Computed values

When tetragonal In2AsSb2P5 [I-4m2] is calculated with r2SCAN, the density of states within about 0.2 eV of the Fermi level is 0.317 states/eV per atom. When NiAs-type cobalt monoarsenide is calculated with PBEsol, the density of states within about 0.2 eV of the Fermi level is 0.623 states/eV per atom and the mean Fermi velocity is 4.865 10⁵ m/s. We ran optB86b-vdW on trigonal In2CuAg2Ni [P3m1] and found that its density of states within about 0.2 eV of the Fermi level is 0.324 states/eV per atom. When orthorhombic La4AsPTe2 [Pmm2] (-1% biaxial strain in the (001) plane) is calculated with EV93, the density of states within about 0.2 eV of the Fermi level is 0.391 states/eV per atom. When MgHf4N5 [Immm] (on the lattice of MgTi4N5) is calculated with r2SCAN, the density of states within about 0.2 eV of the Fermi level is 0.176 states/eV per atom, the shear modulus (Hill average) is 275.0 GPa, the Young's modulus (Hill average) is 697.9 GPa, the Poisson's ratio (Hill average) is 0.269, the longitudinal speed of sound in a polycrystal is 7.854 km/s and the transverse speed of sound in a polycrystal is 4.416 km/s. When Zr4Mo3 [I4/mmm] is calculated with PBEsol, the density of states within about 0.2 eV of the Fermi level is 1.294 states/eV per atom. We ran PBEsol on tetragonal Ga2CdHf [P4/mmm] (on the lattice of HfZnGa2) and found that its density of states within about 0.2 eV of the Fermi level is 0.275 states/eV per atom, its mean Fermi velocity is 8.479 10⁵ m/s, its shear modulus (Hill average) is 77.71 GPa, its Young's modulus (Hill average) is 201.6 GPa, its elastic constant C11 is 254.9 GPa and its elastic constant C12 is 142.6 GPa. When tetragonal dimolybdenum nitride (Mo2N) [P4_2/mnm] is calculated with N12-SX, the density of states within about 0.2 eV of the Fermi level is 0.445 states/eV per atom. When RhCo3 [P-6m2] (-1% uniaxial strain along [0001]) is calculated with r2SCAN+rVV10, the density of states within about 0.2 eV of the Fermi level is 0.770 states/eV per atom, the mean Fermi velocity is 3.877 10⁵ m/s, the spin polarisation near the Fermi level is -59.61 % and the largest spin moment on one atom is 1.913 μB. We ran LDA on tetragonal GaIr2Ti [I4/mmm] (-3% uniaxial strain along [001]) and found that its density of states within about 0.2 eV of the Fermi level is 0.261 states/eV per atom and its mean Fermi velocity is 6.576 10⁵ m/s. When rock-salt HgO [Fm-3m] (at 16 GPa) is calculated with HSE12s, the density of states within about 0.2 eV of the Fermi level is 0.197 states/eV per atom and the mean Fermi velocity is 3.710 10⁵ m/s. We ran HSEsol on TiTaSTe3 [P3m1] (on the lattice of ZrTaSTe3) and found that its density of states within about 0.2 eV of the Fermi level is 0.522 states/eV per atom.